Simulation summary

PBEsol run on GaAlBP3 (P3m1) finished: orientationally averaged effective hole mass (harmonic average) = 0.274 m₀, VRH shear modulus G = 59.99 GPa, Hill Young's modulus EH = 149.8 GPa, second-order elastic constant C11 = 173.8 GPa, second-order elastic constant C12 = 52.04 GPa
PBE run on wurtzite HgS, -3.6% uniaxial strain along [11-20], other dimensions held finished: E_strain = 8.211 meV per atom, σ_uniaxial (tensile > 0) = -2.681 GPa